DFT results

| Compound | Symmetry | System | Functional | Remark | Result |
|---|---|---|---|---|---|
| Pb3SSeTe | P3m1 | neutral tellurium vacancy (site 1 of 2), 36-atom cell, from the pure elements | DFT (PBEsol) | - | energy of formation 1.93 eV |
| Ta2NbGe2 | P4/mbm | (100) surface, 10.2 Å film | DFT-LDA | - | workfunction 4.70 eV |
| CaLaIrCu | Amm2 | (110) facet, 8.6 Å film | r2SCAN meta-GGA | - | average nearest-neighbor distance 2.704 angstrom; z_max − z_min of the slab's atomic positions 7.295 angstrom; minimum nearest-neighbour distance 2.504 angstrom |
| Mn8Co | I4/mmm | (101) surface, 12.5 Å film | DFT (PBEsol) | doubtful | workfunction 4.19 eV |